Formula  Symmetry  System  expt.  Theory  Calculated bandgap [eV]
PtSnS2Te2  P2/m  biaxially strained by +0.75% in the (001) plane  -  DFT (PBEsol)  0.00
HfTiO4  P21  -  HfTiO4 (orthorhombic, Pbcn): optical gap 3.42 eV (film, annealed, indirect allowed transition, XPS Hf:Ti 0.38:0.62, optical absorption)  hybrid DFT (HSE06)  4.03
PtSnS2Se2  -  free-standing 2D crystal, +2% in-plane uniaxial strain perpendicular to the shortest lattice vector  -  DFT (LDA)  0.79
Zn3Mg2O5  R-3m  uniaxial strain ∥ [11-20]: +1%  Zn0.6Mg0.4O (alloy, wurtzite, P63mc): optical gap 4.35 eV (film, 298 K, direct-gap plot, excitonic edge, barrier layer, optical transmittance)  DFT (LDA)  1.71
ZnMg5O6  Cm  -  -  DFT (LDA)  2.71
ZnHgSe2  P3m1  P3m1-type order, 38% pairs of dissimilar atoms  -  DFT (PBE)  0.00
Al2SeS  -  sheet  -  DFT (r2SCAN)  2.34
mercury sulfide  P63mc  -  HgS (α (trigonal)): band gap 2.0 eV  r2SCAN0  1.17
Bi2OTe2  P4/nmm  -  -  HSE06@PBE  1.07
lithium aluminum hydride  P-43m  biaxially strained by -0.75% in the (110) plane  -  DFT (PBE)  3.96
Fe3GaC  Pm-3m  spins ferromagnetic  -  DFT (PBE)  0.00
Ti2Si3C5  P3m1  -  -  WC  1.17
InZn2As  P63/mmc  external pressure of 2 GPa  -  DFT (PBE)  0.00
GeZrO4  P-4m2  with the lattice vectors of HfZrO4  -  PBE0  2.25
beta-yttrium disilicate  C2/m  uniaxial strain ∥ [010]: +0.5%  -  PBE0@PBE  7.34
Ga4S3Te3  C2/m  -  -  DFT (r2SCAN)  0.00